First-principles data

According to r2SCAN+rVV10, the band of the rock of CH3 bonded to O (2 modes per cell) at the reacting site after the step O-H* + SiMe3(OMe) → O-SiMe2(OMe)* + CH4 on amorphous SiO₂ surface carrying 4.1 × 10¹⁴ OH/cm² (1.5 nm² cell) (remark: such values missed their lab check in r2SCAN+rVV10; one small patch, and a learned potential made the glass; the product may have lower forms) has a lowest harmonic normal-mode frequency within the band of 1172 cm⁻¹ and a harmonic wave number of the uppermost mode in the band of 1198 cm⁻¹.
At the r2SCAN+rVV10 level, the band of the antisymmetric deformation of CH3 bonded to N (2 modes per cell) at the reacting site after the step NMe2* → NMe* + CH3* (earlier: NMe2 is adsorbed alone) on clean Mo(110) surface (1.1 nm² cell) (remark: such values missed their lab check in r2SCAN+rVV10; the product may have lower forms) shows a lowest harmonic normal-mode frequency within the band of 1458 cm⁻¹ and a harmonic wave number of the uppermost mode in the band of 1464 cm⁻¹.